* polar Pca2₁ phase of Hf0.5Zr0.5O2 with 3.12 cat.% Zn and compensating vacancies on 1.56% of O sites, coherent with the (001) plane of the polar phase at 0% biaxial strain, in its own most stable orientation, one SQS supercell (Zr16Hf15ZnO63): r2SCAN+rVV10 Q_Bader(Zn), mean 1.37 e, Q_Bader(Hf), mean 2.73 e, Q_Bader(Zr), mean 2.69 e, Q_Bader(O), mean -1.35 e
* thermal ALD of Ni on Ni(111) from Ni(Me-amd)2, then AlH3(N(CH3)3), doses: 10 Pa for 2 s then 100 Pa for 10 s, with 5 s purges, Me-amd: N,N'-dimethylacetamidinate: a mean-field microkinetic model on r2SCAN+rVV10//rev-vdW-DF2 (worse than guessing on published processes) (remark: this model missed its lab check; the model has no sink for the precursor's carbon, so any that stays limits growth; the cycles deposit an excess of the co-reactant's metal, with solid AlN favoured; the co-reactant alone keeps depositing its own metal; not yet steady) net growth per cycle (GPC) of Ni at 300 °C 0.00 atoms/nm²
* one Cl atom replacing one O atom in amorphous In-Ga-Zn oxide (In:Ga:Zn atomic ratio 3:1:1), O site, first shell in the undefected cell: 2 Zn at 2.00, 2.06 Å + 2 In at 2.12, 2.21 Å: DFT-r2SCAN (remark: a learned potential made the glass; not checked against measurements; one site in one model) Fermi level, counted upwards from the conduction band minimum, at which the ion takes two electrons and parts into a neutral O vacancy and a distant ion (charge +1) 1.11 eV
* bixbyite In2O3 in Ia-3, B on In's site, C2-symmetric In site, charge +2, B relaxed off the site, no free-carrier scattering, 1e20 defects/cm³: PBEsol (partly with r2SCAN force constants) + T-matrix and Boltzmann transport (remark: the same calculation in r2SCAN missed its lab check on dopants that give free carriers; the defect's scattering is probably a little low) average inverse relaxation time for phonon-defect scattering at 0.5 THz (force-constant change ΔK only) 0.15 ns⁻¹, average inverse relaxation time for phonon-defect scattering at 1 THz (force-constant change ΔK only) 2.8 ns⁻¹, average inverse relaxation time for phonon-defect scattering at 1.5 THz (force-constant change ΔK only) 20 ns⁻¹, average inverse relaxation time for phonon-defect scattering at 2 THz (force-constant change ΔK only) 82 ns⁻¹, average inverse relaxation time for phonon-defect scattering at 3 THz (force-constant change ΔK only) 130 ns⁻¹, average inverse relaxation time for phonon-defect scattering at 4 THz (force-constant change ΔK only) 120 ns⁻¹
* a-WO3, reaction W-O + NH3 → W-NH2 + H-O of one molecule with one W-O bond, on average for 3 bonds taken as representative: PBE0-D3(BJ) on r2SCAN+rVV10 geometries (remark: the same calculation in r2SCAN+rVV10 missed its lab check on reaction energies; a learned potential made the glass; its cells are open ones, with large voids; the search is unsure in glasses with a metal; at some sites the attacked bond doesn't fully break) energy change on reaction, starting from the free gas and the gas-free glass (negative when favoured) 0.01 eV
* a free-standing (0001) film of 10 cation layers cut from wurtzite (P63mc) GaN, 2×2 cell, with 3 × (OH⁻ added on the positive face and H⁺ added on the negative face) per 35 Å² cell: LDA on r2SCAN+rVV10 geometries (remark: not checked against measurements) γ_surf (mean of both faces, relative to the crystal and free H2O at 0 K) 0.16 J/m², energy relative to bulk wurtzite (P63mc) and isolated H2O at 0 K 17.8 meV per cation
* InGaZnO4 (amorphous, quench rate = 3 K/ps), O atom (neighbours Ga at 1.81 Å (which has 4 O), Zn at 1.94 Å (5 O), Zn at 1.99 Å (3 O); 2.85 Å from the defect) at an O vacancy (charge 0; the missing O was bonded to 1 In, 1 Ga and 1 Zn; nearest metals In at 1.7 Å, Zn at 2.0 Å, Ga at 2.1 Å, Zn at 2.8 Å and Ga at 3.1 Å): LAK with a full core hole on r2SCAN geometries (remark: such values missed their lab check; a learned potential made the glass; it may ionize in a larger cell) O K-edge XANES onset shift (same atom, with defect minus without) -0.41 eV, O K-edge absorption centroid shift relative to the same atom without the defect 0.17 eV
* aqueous species Hf(C2H4NO2)(OH)(H2O)4²⁺, pentagonal bipyramidal, singlet, ligand bound by 1 O on N and 1 carbonyl O, protonated at amide N; ligand, in any protonation state: acetohydroxamate: ωB97M-V/SMD//B3LYP-D4 with 12 explicit outer waters total IAO charge of the explicit outer hydration shell 0.55 e